rev-vdW-DF2 gives SiHCl2 on silicon-terminated tetragonal MoSi2(112) with a pre-existing CO coverage of 9.7 per nm² (simulation cell of 1.24 nm² in the surface plane) (remark: the surface itself rearranges; the layer rearranges into a higher form than its reference, and a lower one may exist; an adsorbed state may be short-lived; the layer has a lower arrangement that the search missed; may include a further rebuilding of the surface) a shortest Si-Si bond length at the adsorbate/surface interface of 2.39 Å, a maximum Cl-Si bond length within the adsorbate of 2.08 Å and a length of the Si–H bond in the adsorbed state of 1.49 Å.